Calculated properties

formula & system & method & C 2p character of the orbital vacated on vertical ionization [%] & O 2p character of the orbital vacated on vertical ionization [%] & C 2s character of the orbital vacated on vertical ionization [%] & H 1s character of the orbital vacated on vertical ionization [%] & hole-orbital RMS radius (vertical ionisation) [Å] \\
\hline
gaseous [AlMe2(OiPr)]2 & name: isopropoxodimethylaluminium dimer & ωB97M-V//ωB97X-D3(BJ) & 69 & 14 & 6 & 5 & 2.8 \\